Computed values

* fluorinated bixbyite In2O3(111), with 10.1 F per nm², recoil ejection of F from the surface, kick along the outward normal to the F atom, which has 2 F-In bonds to the surface and lies 0.39 Å below the highest atom, 1.78 nm² cell at 0 K: r2SCAN molecular dynamics (remark: not checked against measurements) threshold recoil energy 5.26 eV, ratio of the threshold recoil energy to the frozen-atom removal energy 0.99
* alpha-Al2O3 (R-3c), N on O's site next to Zn on Al's site, in its lowest form at each charge: r2SCAN (remark: the pair may not be bound; its two charges lie on unlike sites or axes; not checked against measurements) transition level above valence band (-1/-2) 3.07 eV, pressure coefficient of the transition level's height above the valence band (-1/-2) 16 meV/GPa, pressure coefficient of the transition level's depth below the conduction band (-1/-2) 34 meV/GPa
* α-GaN, Fe-Zn pair (Fe(Ga)–Zn(Ga)), charge 0, spin 2, about C1 symmetry, nucleus: Ga with 4 N at 1.94 to 1.99 Å, 3.19 Å from the atom with the most spin: DD-PBE0 on HSE06 geometries quadrupole coupling eQVzz/h of ⁶⁹Ga 13.9 MHz, net spin on the atom (in its Voronoi cell) 0.005 electrons
* Cu (Fm-3m, no. 225), Zn randomly substituted for Cu, 12.0 per 100 lattice sites: PBEsol typical distance from Zn to the nearest Zn 2.62 Å, typical distance from Zn to the nearest Cu 2.52 Å, typical distance from Cu to the nearest Cu 2.52 Å